Calculated properties

HSE predicts that the F-B pair (F_i–B_C) in 4H-SiC (#186) (energetically preferred configuration in each charge state) (remark: it may have changed its form; a charge isn't stable at this strain; not checked against measurements) has a (+2/+1) charge transition level above the VBM at -2% biaxial strain in the (001) plane of -0.069 eV.
HSE predicts that the vacancy-Cu pair (V_O–Cu_Zn) in zincite (ZnO) (energetically preferred configuration in each charge state) (remark: it may have changed its form; not checked against measurements) has a (+2/+1) charge transition level above the VBM at -2% biaxial strain in the (001) plane of 1.405 eV.